Simulation summary

SevenNet-l3i5 (machine-learned potential) predicts that a neutral Si antisite on the Ge site in Ge3Si3N8 (#174) (28-atom cell, from the pure elements) has an energy of formation of -2.4 eV.

LAK predicts that a neutral missing Si atom (next to 1 Ge and 3 Sn) in Sn2GeSi (#156) (32-atom cell, from the pure elements) (remark: doubtful: it includes the strain energy of another functional's geometry) has an energy of formation of 1.1 eV.

PBE+D3 gives a neutral In-on-Te antisite (next to 3 In) in In3GaTe2Se2 (P3m1) (32-atom cell, from the pure elements) (remark: doubtful: it includes the strain energy of another functional's geometry) an energy of formation of 1.6 eV.

SevenNet-0 (machine-learned potential) predicts that a neutral missing Al atom in AlB2N3 (#36) (48-atom cell, from the pure elements) has an energy of formation of 6.1 eV.